First-principles data

Task: estimate the PBEsol result for a thin (100)-oriented layer of Sc₃In₂N₅ (t_film ≈ 9 Å, surface ∥ parent {211}_cubic).
Answer: CBM depth below vacuum 3.58 eV

Task: estimate the PBEsol result for GeSi₄(100) surface in C2/m, No. 12 (16.9 Å film with H-terminated surfaces).
Answer: CBM depth below vacuum 3.84 eV

Task: estimate the PBE result for RbKCl₂(110) surface in P4/mmm, No. 123 (thickness t = 16.4 Å).
Answer: CBM depth below vacuum 1.30 eV

Task: estimate the optB88-vdW result for an isolated sheet of Bi₂Sb₂SeSTe₄ in Cm, No. 8 (number of layers: 3) (remark: doubtful).
Answer: CBM depth below vacuum 5.93 eV